At the DFT-PBE level, the (11-20) surface plane of CuPt-ordered Ga0.5Al0.5As (R3m) (4.1 Å thin film) shows an ionization energy of 5.44 eV.

When InSb (F-43m) is measured, the ionisation energy is 4.8 eV (photoemission threshold). At the DFT-PBE level, the (11-20) surface of wurtzite InSb (P63mc) (7.0 Å film) shows an ionization energy of 4.91 eV.

At the DFT (LDA) level, a slab cut parallel to the (110) plane of ZrSiO4 (with a thickness of about 9 Å) shows an ionization energy of 8.13 eV.

At the HSE06@PBE level, a sheet of Zr4N4Cl3I (remark: doubtful) shows an ionization energy of 7.24 eV.

At the PBE+D3(BJ) level, a nanosheet of P-AuBr (number of layers: 2) shows an ionization energy of 5.30 eV.

At the SCAN level, the (0 1 0) surface plane of In2Ga2AlAs5 (Cm) (6.2 Å thin film) shows an ionization energy of 5.25 eV.

At the DFT-r2SCAN level, the (1 1 0) surface plane of chalcopyrite ZnSiP2 (3.8 Å thin film) shows an ionization energy of 6.05 eV.

According to DFT-HSE06, a nanosheet of BN has an ionization energy of 6.59 eV.

According to DFT (LDA), the (0 1 0) surface plane of InGaAlBSb4 (Cm) (10.7 Å thin film) has an ionization energy of 4.89 eV.

At the rSCAN level, a sheet of MoSeTe (P63mc) (1 layer) (remark: doubtful) shows an ionization energy of 4.93 eV.

According to DFT (LDA), a nanosheet of MgCdI3Cl has an ionization energy of 6.34 eV.

At the DFT-PBEsol level, the (1 0 0) surface plane of nadorite (PbSbO2Cl) (11.4 Å thin film) shows an ionization energy of 6.29 eV.